Calculated properties

Crystal & Symmetry & Method & V/N [Å³ per atom] \\
\hline
TiGe & P2$_{1}$3, cubic & MS1 & 16.2 \\